| formula | case | functional | remark | X-ray absorption onset E_onset at the O K edge (0.25 Mb criterion) [eV] | normalized first moment of the O K-edge XAS spectrum over 528–548 eV [eV] | energy position of peak 1 of 3 in the O K-edge X-ray absorption near-edge structure [eV] | O K-edge XAS peak position (peak 2 of 3) [eV] | energy position of peak 3 of 3 in the O K-edge absorption spectrum [eV] |
|---|---|---|---|---|---|---|---|---|
| low-density amorphous InGaZnO₄ (4.75 g/cm³) | O atom (neighbours Zn at 1.90 Å (which has 3 O), Ga at 1.94 Å (4 O), Zn at 1.98 Å (4 O), In at 2.48 Å (6 O)), pristine, quenched model 2, 1 eV broadening, energies calibrated against the measured ZnO peak | r2SCAN with half a core hole | such values missed their lab check; a learned potential made the glass | 532.24 | 538.69 | 537.1 | 538.9 | 545.3 |